Calculated properties

ScAlN2 in P3m1, at 4 GPa; DFT-PBE; volumetric change -2.434 %
tetragonal ordered Cd0.8Zn0.2O in I4/mmm; DFT-PBE; cell volume per atom 12.9 Å³ per atom
ZrSn2S3Se3 in P3m1; DFT-HSE06; calculated smallest direct gap 1.608 eV
rock-salt VC in Fm-3m, +2% biaxial strain in the (001) plane; DFT-PBEsol; D(E) averaged from about 0.2 eV below to about 0.2 eV above EF 0.570 states/eV per atom; mean Fermi velocity ⟨vF⟩ 4.648 10⁵ m/s; elastic strain energy 15.65 meV/atom; direction-averaged in-plane stress σip (positive for tension) 13.96 GPa